Simulation summary

compound & symmetry & theory & E$_{form}$ [eV/atom] \\
\hline
trigonal Cu1 F6 Li1 Sr1 & P312, No. 149 & HSE06 & -2.76 \\
HfTi2GeO8 & Imm2 & PBEsol & -2.88 \\
tetragonal Ca3 Rb1 Sr2 & P4/mmm, No. 123 & PET-MAD-S 1.6 (machine-learned potential) & 0.09 \\
Ta4CuNi2 & Cmmm & PET-OMat-S (machine-learned potential) & -0.13 \\